Computed values

Ta3Mo5 (Amm2) was studied in PET-OMat-S (machine-learned potential), where its volume equals 16.6 Å³/atom. Pt₃RhZn₄ (No. 123) was studied in vdW-DF-C09, where its volume equals 13.8 Å³/atom.